First-principles data

With PBE0-D3(BJ) on r2SCAN+rVV10 geometries, we obtain for the reaction Zn-O + HF → Zn-F + H-O of one molecule with one Zn-O bond in vitreous InGaZnO$_{4}$ (one typical site, d(Zn–O) = 2.08 Å, ∠Zn–O–X = 86°, 110° and 116° to this bond, attacked Zn coordination 5 O, leaving O coordination 3 Zn + 1 In) (remark: a learned potential made the glass) a computed zone-centre energy gap of the cell prior to the molecule's arrival of 3.24 eV.

With r2SCAN+rVV10, we obtain for the etch step (*O)2SiF2 + H2O(g) → (*O)SiF2(OH) + *OH (H2O breaking the Si-O back bond) on amorphous SiO2 with 4.1 OH per nm² (at a site where one Si atom starts bonded to F at 1.58, F at 1.58, O at 1.59, O at 1.61 Å, 1.45 nm² cell) (remark: one patch of a glass that a learned potential made; one site of one small amorphous model; the reference surface relaxed to a lower form; the surface is metastable, as it has a lower form) a r(Si-O) at the TS, bond formed of 1.72 Å, a r(O-H) at the TS, bond formed of 1.22 Å, an interatomic O-H distance in the activated complex (bond cleaved by the reaction) of 1.19 Å, an interatomic Si-O distance in the activated complex (bond cleaved by the reaction) of 1.93 Å and a lower bound on the magnitude of the transition-state imaginary frequency of 983 cm^-1.